1. HfZr [P-3m1]: r²SCAN (remark: doubtful: it includes the strain energy of another functional's geometry) E_form 0.02 eV/atom
2. TaNbO5 [Pmm2]: HSE06@PBE theoretical maximum gap around the Fermi energy 3.870 eV, theoretical energy of the lowest unoccupied state relative to the highest occupied state 3.870 eV
3. Ga4PAs2Sb [Pmm2]: LDA E_form -0.26 eV/atom
4. Ge3Si7 [Cm], Al-for-Si substitution (site 6 of 7), 1 out of 21: PET-MAD-S 1.6 (machine-learned potential) substitution energy E_sub 0.49 eV